First-principles data

Calculations on Hf3Sc3Ru4Ir2 in P4/mmm with HSEsol yield a density of states within about 0.4 eV of the Fermi energy of 0.194 states/eV per atom.
Calculations on ReWNb2S8 in Pmm2 with DFT-HSE06 yield a density of states within about 0.4 eV of the Fermi energy of 0.346 states/eV per atom.
With DFT-r2SCAN, we obtain for Co3Ru2Si10 in R-3m (under 10 GPa pressure) a density of states within about 0.4 eV of the Fermi energy of 0.345 states/eV per atom.
With DFT-PBEsol, we obtain for Sc3As2Se in C2/m (ordered, space group C2/m) a density of states within about 0.4 eV of the Fermi energy of 0.332 states/eV per atom and a total energy with respect to the Immm-ordered phase of 0.323 meV per atom.
With rev-vdW-DF2, we obtain for GeIn4STe6 in P-3m1 (-1% equibiaxial strain in (0001)) a density of states within about 0.4 eV of the Fermi energy of 0.400 states/eV per atom, a strain energy E_s of 1.041 meV per atom and an average in-plane normal stress (+ tensile, − compressive) of -0.564 GPa.
Calculations on GaAlNb2 in Fdd2 with DFT-PBEsol yield a density of states within about 0.4 eV of the Fermi energy of 0.352 states/eV per atom and a total energy with respect to the P2/c-ordered phase of -14.47 meV per atom.
With DFT-PBEsol, we obtain for RuMoTa4C2N4 in Cm a density of states within about 0.4 eV of the Fermi energy of 0.432 states/eV per atom.
With GAM, we obtain for HgFe in P4/mmm (on the lattice of PtFe) a density of states within about 0.4 eV of the Fermi energy of 1.527 states/eV per atom, a maximum spin magnetic moment on a single atom of 2.742 μ_B, a magnetocrystalline anisotropy energy (positive for an easy axis) of 0.281 meV per atom, a MAE per unit volume (positive for easy-axis anisotropy) of 3.130 MJ/m³ and a local orbital moment on the most magnetic species of 0.051 μ_B.